Computed values

Calculations on Ca$_{2}$NiC$_{2}$ (C2/c, #15) with r2SCAN yield a resistivity–mean free path product along the worst axis of 63.5 ×10⁻¹⁶ Ω m².

With r2SCAN, we obtain for Lu$_{5}$Ge$_{3}$C (P6$_{3}$/mcm, #193) a resistivity–mean free path product along the worst axis of 52.1 ×10⁻¹⁶ Ω m².

With r2SCAN, we obtain for Sc$_{3}$Zr$_{2}$TiN$_{6}$ (C2/m, #12) a resistivity–mean free path product along the worst axis of 14.2 ×10⁻¹⁶ Ω m².

With r2SCAN, we obtain for Y$_{2}$Ag$_{3}$Al$_{5}$ (Ibam, #72) a resistivity–mean free path product along the worst axis of 21.4 ×10⁻¹⁶ Ω m².

With r2SCAN, we obtain for Zr$_{4}$GeAs (P4/mcc, #124) a resistivity–mean free path product along the worst axis of 61.3 ×10⁻¹⁶ Ω m².

Calculations on Rh3Si (Pnma) with r2SCAN yield a resistivity–mean free path product along the worst axis of 20.6 ×10⁻¹⁶ Ω m².

With r2SCAN, we obtain for FePt (I41/amd) a resistivity–mean free path product along the worst axis of 10.8 ×10⁻¹⁶ Ω m² and a spin polarization of the current of 59 %.

Calculations on BaCo$_{10}$As$_{6}$ (Pnma, #62) with r2SCAN yield a resistivity–mean free path product along the worst axis of 102 ×10⁻¹⁶ Ω m².

With r²SCAN+rVV10, we obtain for Sr$_{2}$Ca$_{3}$LaTe$_{6}$ (C2/m, #12) a resistivity–mean free path product along the worst axis of 68.7 ×10⁻¹⁶ Ω m².

Calculations on ScCuAu$_{4}$ (P4/mmm, #123) with r2SCAN yield a resistivity–mean free path product along the worst axis of 13.0 ×10⁻¹⁶ Ω m².

With r2SCAN, we obtain for CuTa4B (P4/mcc) a resistivity–mean free path product along the worst axis of 23.3 ×10⁻¹⁶ Ω m².

Calculations on La$_{6}$Ru$_{2}$Ag (C2/m, #12) with r2SCAN yield a resistivity–mean free path product along the worst axis of 31.7 ×10⁻¹⁶ Ω m².

Calculations on Ni$_{7}$Pd$_{2}$As$_{2}$ (P-1, #2) with r2SCAN yield a resistivity–mean free path product along the worst axis of 27.0 ×10⁻¹⁶ Ω m².

Calculations on HfZrSnN (P-6m2) with r2SCAN yield a resistivity–mean free path product along the worst axis of 32.4 ×10⁻¹⁶ Ω m².

Calculations on Fe2Se (Cmcm) with r²SCAN+rVV10 yield a resistivity–mean free path product along the worst axis of 720 ×10⁻¹⁶ Ω m².

Calculations on Sr2Ag12In5 (R-3m) with r2SCAN yield a resistivity–mean free path product along the worst axis of 22.5 ×10⁻¹⁶ Ω m².

Calculations on PdCr$_{3}$S$_{6}$ (R-3, #148) with r2SCAN yield a resistivity–mean free path product along the worst axis of 56.5 ×10⁻¹⁶ Ω m² and a spin polarization of the current of -51 %.

Calculations on Hf$_{3}$SnN$_{2}$ (P6$_{3}$/mmc, #194) with r2SCAN yield a resistivity–mean free path product along the worst axis of 24.1 ×10⁻¹⁶ Ω m².

Calculations on GdY2Rh2PdTl3 (Amm2) with r2SCAN yield a resistivity–mean free path product along the worst axis of 24.4 ×10⁻¹⁶ Ω m² and a spin polarization of the current of 16 %.

Calculations on RhCuZn$_{2}$ (P4/mmm, #123) with r2SCAN yield a resistivity–mean free path product along the worst axis of 18.4 ×10⁻¹⁶ Ω m².

With r2SCAN, we obtain for Ba$_{2}$Zn$_{4}$Ga$_{3}$Sn (P-4m2, #115) a resistivity–mean free path product along the worst axis of 28.4 ×10⁻¹⁶ Ω m².

With r2SCAN, we obtain for TiNbP (Pnma) a resistivity–mean free path product along the worst axis of 26.6 ×10⁻¹⁶ Ω m².

With r2SCAN, we obtain for Ru$_{2}$NbGa (P4/mmm, #123) a resistivity–mean free path product along the worst axis of 42.9 ×10⁻¹⁶ Ω m².

With r2SCAN, we obtain for Ba$_{3}$RhAg$_{2}$ (Pnma, #62) a resistivity–mean free path product along the worst axis of 46.7 ×10⁻¹⁶ Ω m².

Calculations on Mg$_{16}$Al$_{12}$S (R3m, #160) with r2SCAN yield a resistivity–mean free path product along the worst axis of 30.5 ×10⁻¹⁶ Ω m².

With r2SCAN, we obtain for La$_{2}$Rh$_{4}$SbAs$_{3}$ (P-4m2, #115) a resistivity–mean free path product along the worst axis of 29.5 ×10⁻¹⁶ Ω m² and a spin polarization of the current of 13 %.

Calculations on V$_{7}$Rh$_{6}$ (R-3m, #166) with r2SCAN yield a resistivity–mean free path product along the worst axis of 25.2 ×10⁻¹⁶ Ω m².

With r2SCAN, we obtain for Y$_{2}$MnNiAl$_{4}$ (Amm2, #38) a resistivity–mean free path product along the worst axis of 62.7 ×10⁻¹⁶ Ω m².

Calculations on SrZnIn (Pnma) with r2SCAN yield a resistivity–mean free path product along the worst axis of 27.4 ×10⁻¹⁶ Ω m².

Calculations on La$_{7}$Co$_{2}$In$_{2}$ (Cmmm, #65) with r2SCAN yield a resistivity–mean free path product along the worst axis of 32.5 ×10⁻¹⁶ Ω m².

Calculations on LaY$_{2}$Ni$_{3}$In$_{3}$ (Amm2, #38) with r2SCAN yield a resistivity–mean free path product along the worst axis of 32.5 ×10⁻¹⁶ Ω m².

Calculations on MnIr3Al2 (P4/mmm) with r2SCAN yield a resistivity–mean free path product along the worst axis of 82.2 ×10⁻¹⁶ Ω m².